{"formula": "intermetallic MgZrPdGa", "sg": "F-43m, no. 216", "xc": "PET-OMat-S (machine-learned potential)", "softest optical mode frequency at q = 0 (negative if unstable) [cm-1]": 94.04}
{"formula": "LaCoNiP2", "sg": "I-4m2", "case": "-1% biaxial strain in the (001) plane", "xc": "DFT-r2SCAN", "softest optical mode frequency at q = 0 (negative if unstable) [cm-1]": 114.2}
{"formula": "K2Na2MgZn3P4", "sg": "Fmm2", "case": "+3% uniaxial strain along [100]", "xc": "GAM", "softest optical mode frequency at q = 0 (negative if unstable) [cm-1]": 31.28}
{"formula": "InGaPSb", "sg": "Pmm2, no. 25", "xc": "PET-OMat-S (machine-learned potential)", "softest optical mode frequency at q = 0 (negative if unstable) [cm-1]": 32.95}
{"formula": "intermetallic NbW3", "sg": "Immm, no. 71", "xc": "DFT-r2SCAN", "softest optical mode frequency at q = 0 (negative if unstable) [cm-1]": 153.1}
{"formula": "CsLi2As", "sg": "R-3m", "xc": "MACE-MPA-0 (machine-learned potential)", "softest optical mode frequency at q = 0 (negative if unstable) [cm-1]": 41.66}
{"formula": "intermetallic HfMnAu4", "sg": "C2/m, no. 12", "case": "under +4.5% shear between [010] and [100]", "xc": "PET-OMat-S (machine-learned potential)", "softest optical mode frequency at q = 0 (negative if unstable) [cm-1]": 63.29}
{"formula": "bismuth antimonate", "sg": "I41/a, no. 88", "xc": "DFT (LDA)", "softest optical mode frequency at q = 0 (negative if unstable) [cm-1]": 59.96}
{"formula": "Cs2Li4Br5Cl", "sg": "I-42m, no. 121", "case": "at a pressure of 1.5 GPa", "xc": "DFT-PBEsol", "softest optical mode frequency at q = 0 (negative if unstable) [cm-1]": 55.04}
{"formula": "hafnium nickel phosphide HfNiP", "sg": "P-6m2, no. 187", "case": "+1.2% equibiaxial strain in (0001)", "xc": "DFT-r2SCAN", "softest optical mode frequency at q = 0 (negative if unstable) [cm-1]": 128.6}
{"formula": "SiGe7", "sg": "P3m1", "xc": "DFT-r2SCAN", "softest optical mode frequency at q = 0 (negative if unstable) [cm-1]": 54.33, "average lattice thermal conductivity at 300 K [W/(m·K)]": 42.07, "κ_lat ⊥ c at 300 K [W/(m·K)]": 46.49, "c-axis phonon thermal conductivity κph at T = 300 K [W/(m·K)]": 33.22, "κl,avg (300 K, no isotope scattering) [W/(m·K)]": 48.18}
{"formula": "iron monosilicide", "sg": "Pm-3m, no. 221", "case": "+2% equibiaxial strain in (001)", "xc": "DFT-HSE06", "softest optical mode frequency at q = 0 (negative if unstable) [cm-1]": 298.3}
{"formula": "magnesium lanthanum indium nitride MgLa2InN", "sg": "P4/mmm, no. 123", "xc": "SevenNet-l3i5 (machine-learned potential)", "softest optical mode frequency at q = 0 (negative if unstable) [cm-1]": -31.89}
{"formula": "intermetallic Nb8Ni3Ru", "sg": "C2/m, no. 12", "case": "-2% equibiaxial strain in (001)", "xc": "DFT-r2SCAN", "softest optical mode frequency at q = 0 (negative if unstable) [cm-1]": 85.34}
{"formula": "cinnabar-type CdTe", "sg": "P3121", "case": "+1% uniaxial strain along [1-100]", "xc": "Stillinger-Weber (force field)", "softest optical mode frequency at q = 0 (negative if unstable) [cm-1]": 14.30}
{"formula": "zinc nitride ZnN6", "sg": "P21/c, no. 14", "case": "+1% equibiaxial strain in (001)", "xc": "r2SCAN+D3(BJ)", "softest optical mode frequency at q = 0 (negative if unstable) [cm-1]": 31.28}